Simulation summary

crystal	case	functional	remark	result
amorphous SiO₂ with 4.1 OH/nm²	band of the Si-O stretch of OH bonded to Si (mixed with the Si-O stretch of O bonded to Ru and Si; the higher in wavenumber of 2 such; one mode per cell) at the reacting site before the step O-H* + O-Ru(EtCp)* → (O)2Ru* + EtCpH (earlier: Ru(EtCp)(dmpd) binds at O-H and loses dmpd as Hdmpd; dmpd = 2,4-dimethylpentadienyl), 1.5 nm² supercell	DFT (PBEsol)	such values missed their lab check in r2SCAN+rVV10; one small patch, and a learned potential made the glass	harmonic vibrational frequency 1046 cm⁻¹
NH₂/NH-terminated β-Si₃N₄(0001) (6.0 NH₂ nm⁻², 6.0 NH nm⁻²)	band of the umbrella of CH3 bonded to N (2 modes per cell) at the reacting site before the step N-Hf(NH2)(NEtMe)2* + NH3 → N-Hf(NH2)2(NEtMe)* + HNEtMe (earlier: Hf(NEtMe)4 binds at N-H and loses NEtMe as HNEtMe, then NH3 replaces the grafted group's NEtMe with NH2, releasing HNEtMe), 1.5 nm² supercell	DFT (PBEsol)	such values missed their lab check in r2SCAN+rVV10	harmonic vibrational frequency (intensity-weighted average) 1368 cm⁻¹
GaAs(110) with OH and H coadsorbed one per site on all first-layer Ga and As atoms respectively	band of the antisymmetric deformation of CH3 bonded to Si (6 modes per cell) at the reacting site after the step O-H* + SiMe3(NMe2) → O-SiMe3* + HNMe2, 1.4 nm² supercell	DFT (PBEsol)	the product may have lower forms	harmonic vibrational frequency (intensity-weighted average) 1385 cm⁻¹
bare Ru(0001)	band of the bend of CH bonded to two C and Ru (mixed with the C-C stretch of CH bonded to two C and Ru; the 4th highest in wavenumber of 6 such; 2 modes per cell) at the reacting site after the step RuCp2 → C10H9Ru* + H* (RuCp2 dissociates at a C-H bond of a ring), 1.0 nm² cell	r2SCAN+rVV10	such values missed their lab check in r2SCAN+rVV10; the product may have lower forms	harmonic vibrational frequency (intensity-weighted average) 1013 cm⁻¹; harmonic frequency ω of the deuterated analog (D for H) 777 cm⁻¹